DFT results

Calculations on ordered K0.5Rb0.5AlO2 [No. 82] with GGA-PBEsol yield an average volume per atom of 14.9 Å³ per atom.
With r²SCAN, we obtain for ordered CsPbBr1.5Cl1.5 [No. 8] an electron effective mass m* of 0.67 m0.
Calculations on ordered Ba0.5Sr0.5Ag2GeSi [No. 38] (under biaxial strain of +3% in the (001) plane) with r²SCAN (remark: without LO-TO splitting) yield a maximum zone-center phonon frequency (no LO-TO splitting) of 312 1/cm.
Calculations on Cu2PdPt5 [No. 139] with r²SCAN yield a lattice parameter along the a axis of 5.457 angstrom, a c-axis lattice parameter of 7.716 angstrom, a density ρ of 17.47 g cm⁻³ and a nearest-neighbor distance averaged over all atoms of 2.728 angstrom.